Computed values

According to GGA-PBEsol, intermetallic Sc4Ir in P-1, No. 2 has a D(E) averaged from about 0.4 eV below to about 0.4 eV above EF of 1.116 states/eV per atom and an ω_max(Γ) of the simulation cell of 257.4 cm^-1.